NbZrMo2Si8 (space group Amm2, no. 38) | GGA-PBEsol | DOS within ~0.4 eV of E_F 0.414 states/eV per atom
La2CoNi7Zn2 (space group P-6m2, no. 187), biaxially strained by +2% in the (0001) plane | r²SCAN | DOS within ~0.4 eV of E_F 0.788 states/eV per atom | near-E_F spin polarization -42.29 % | largest local magnetic moment (spin contribution) 1.609 Bohr magnetons
Ti3Al3C5 (space group P63/mmc), -1% biaxial strain in the (0001) plane | GGA-PBEsol | DOS within ~0.4 eV of E_F 0.128 states/eV per atom | strain energy E_s 3.936 meV atom⁻¹ | avg. in-plane stress (+ = tension) -5.490 GPa
CoCuAl2 (space group P3m1) | GGA-PBEsol | DOS within ~0.4 eV of E_F 0.598 states/eV per atom | near-E_F spin polarization -29.96 % | largest local magnetic moment (spin contribution) 1.692 Bohr magnetons